Simulation summary

compound; system; theory; Fe Hirshfeld charge [e]; total Hirshfeld charge of the cyclopentadienyl group [e]; Hirshfeld charge on the ethyl group [e]; Hirshfeld charge on each CO ligand [e]
gaseous FeCpEt(CO)2; name: dicarbonyl(cyclopentadienyl)(ethyl)iron; ωB97X-D3(BJ); 0.04; 0.09; -0.13; 0.00